compound & space group & theory & average volume per atom [Å³/atom] \\
\hline
rhombohedral Cd₂YPO₆ & R3̄ & vdW-DF-cx & 11.3 \\
Ti2Hf5C7 & R3m & DFT (r2SCAN) & 15.0 \\